Task: estimate the rev-vdW-DF2 result for (CH3)2NNH2* → CH3N(CH2)NH2* + H* on Ru(0001) precovered with 5.9 CH3/nm² (surface cell area 1.02 nm²) (remark: this method missed its lab check on clean surfaces' barriers).
Answer: activation barrier from the adsorbed reactant 0.48 eV and energy of the transition state less that on the clean surface, both relative to the gas 0.82 eV

Q: What does rev-vdW-DF2 give for the bond-breaking step CH<sub>3</sub>OH* → CH<sub>2</sub>OH* + hydrogen adatom on rhodium (111) with a preadsorbed PF<sub>3</sub> density of 3.0 nm⁻² (surface cell area 1.01 nm²) (remark: this method missed its lab check on clean surfaces' barriers)?
A: The activation barrier from the adsorbed reactant is 0.67 eV, the reverse activation barrier from the separately adsorbed products is 0.78 eV and the energy of the transition state less that on the clean surface, both relative to the gas is -0.13 eV.

Task: estimate the RPBE//rev-vdW-DF2 result for the reaction SiCl<sub>3</sub>OCH(CH<sub>2</sub>N(CH<sub>3</sub>)<sub>2</sub>)(CH<sub>3</sub>)* ⟶ dmap* + SiCl<sub>3</sub>* on a NiSi(010) slab terminated by Ni and Si (cell axes ordered b < a < c) (dmap: 1-dimethylamino-2-propoxide) (remark: the surface itself rearranges; it probably has a faster way to split; may include a sideways shift of the top layer, which this method favours; only an estimate, as no saddle converged).
Answer: activation barrier from the adsorbed reactant 1.40 eV

Task: estimate the rev-vdW-DF2 result for the reaction Ir(C2H4)(Cp)* → Ir(C2H4)* + (Cp)* on Ir(100) (remark: this method missed its lab check; an adsorbate's ring lies on the surface, and has nearly left its metal).
Answer: activation barrier from the adsorbed reactant 0.67 eV

Task: estimate the optB88-vdW//rev-vdW-DF2 result for CH<sub>2</sub>CCHNH<sub>2</sub>(ads) → CH<sub>2</sub>CCHNH(ads) + H(ads) on Al/Cu-terminated θ-CuAl<sub>2</sub>(101) (remark: the same calculation in rev-vdW-DF2 missed its lab check).
Answer: activation barrier from the adsorbed reactant 0.84 eV and energy of the transition state relative to the gas-phase reactant -1.35 eV

Task: estimate the rev-vdW-DF2 result for the reaction cyclo[CH2CH2CH2CH2CH2CH2]* → cyclo[CH2CH2CH2CH2CH2CH]* + H* on Mo/Si-terminated tetragonal MoSi2(110) (remark: this method missed its lab check).
Answer: activation barrier from the adsorbed reactant 1.04 eV and energy of the transition state relative to the gas-phase reactant 0.38 eV

Task: estimate the optB88-vdW//rev-vdW-DF2 result for the splitting of surface-bound CCHCHCHC into surface-bound CCHCHCC and H on the Al/Co-terminated (110) face of CoAl already carrying 13.2 adsorbed aluminum atoms per square nanometer (surface cell area 0.91 nm²) (remark: the same calculation in rev-vdW-DF2 missed its lab check on clean surfaces' barriers; the surface itself rearranges).
Answer: activation barrier from the adsorbed reactant 1.38 eV, reverse activation barrier from the separately adsorbed products 1.07 eV and energy of the transition state less that on the clean surface, both relative to the gas 0.43 eV

Task: estimate the r2SCAN+rVV10//rev-vdW-DF2 result for the reaction Rh(CH2CHCH2)(CO)2* → Rh(CH2CHCH)(CO)2* + H* on Al/Rh-terminated RhAl(110) precovered with 2.0 CH2CHCH2 per nm² (1.01 nm² cell) (remark: the same calculation in rev-vdW-DF2 missed its lab check on clean surfaces' barriers).
Answer: activation barrier from the adsorbed reactant 0.97 eV, energy of the transition state relative to the gas-phase reactant -2.26 eV and energy of the transition state less that on the clean surface, both relative to the gas -0.04 eV

Q: What does r2SCAN+rVV10//rev-vdW-DF2 give for the bond-breaking step CH<sub>3</sub>CH(CH<sub>3</sub>)OH* → CH<sub>3</sub>C(CH<sub>3</sub>)OH* + hydrogen adatom on molybdenum (110) with a preadsorbed C<sub>6</sub>H<sub>6</sub> density of 1.7 nm⁻² (surface cell area 1.75 nm²) (remark: the same calculation in rev-vdW-DF2 missed its lab check on clean surfaces' barriers)?
A: The activation barrier from the adsorbed reactant is 1.00 eV.

Task: estimate the r2SCAN+rVV10//rev-vdW-DF2 result for the reaction Hf(CH3)Cp2* → HfCp2* + CH3* on Hf/N-terminated HfN(100) (remark: the same calculation in rev-vdW-DF2 missed its lab check; the saddle has no imaginary mode on a rigid slab).
Answer: activation barrier from the adsorbed reactant 0.42 eV

Task: estimate the r2SCAN+rVV10//rev-vdW-DF2 result for the reaction AlH(EtCp)* → AlH* + (EtCp)* on Al/Ru-terminated RuAl(110) (remark: the same calculation in rev-vdW-DF2 missed its lab check; an adsorbate's ring lies on the surface, and has nearly left its metal; the slab's lower magnetic state isn't used).
Answer: activation barrier from the adsorbed reactant 0.62 eV

Task: estimate the r2SCAN+rVV10//rev-vdW-DF2 result for the reaction NiCp(NO)* → Ni(Cp)* + NO* on Si-terminated NiSi2(111) precovered with 2.6 N(CH3)2 per nm² (surface cell area 1.15 nm²) (remark: the same calculation in rev-vdW-DF2 missed its lab check on clean surfaces' barriers).
Answer: activation barrier from the adsorbed reactant 0.30 eV and energy of the transition state relative to the gas-phase reactant -1.20 eV

Task: estimate the optB88-vdW//rev-vdW-DF2 result for the reaction Al(acac)Cl* → AlCl* + acac* on Al/Cu-terminated η2-CuAl(001) (axes b < c < a) (acac: acetylacetonate) (remark: the same calculation in rev-vdW-DF2 missed its lab check).
Answer: activation barrier from the adsorbed reactant 1.74 eV

Task: estimate the RPBE//rev-vdW-DF2 result for the reaction Ti(CH3CH(CH3)O)(CH3C(CH3)O)* → Ti(CH3CH(CH3)O)* + CH3C(CH3)O* on Si/Ti-terminated Ti5Si3(0001) (remark: the program warned about an electronic state; the saddle has no imaginary mode on a rigid slab).
Answer: activation barrier from the adsorbed reactant 0.52 eV

Task: estimate the r2SCAN+rVV10//rev-vdW-DF2 result for the reaction Al(N(CH3)2)2Cl* → Al(N(CH3)2)2* + Cl* on Al-terminated Ni2Al3(10-11) (remark: the same calculation in rev-vdW-DF2 missed its lab check).
Answer: activation barrier from the adsorbed reactant 1.10 eV and energy of the transition state relative to the gas-phase reactant -2.47 eV

Task: estimate the optB88-vdW//rev-vdW-DF2 result for the reaction SiBr2CH3* → SiBrCH3* + Br* on Si-terminated Mo5Si3(110) (remark: the same calculation in rev-vdW-DF2 missed its lab check; the saddle is mainly another motion than the bond's breaking).
Answer: activation barrier from the adsorbed reactant 0.19 eV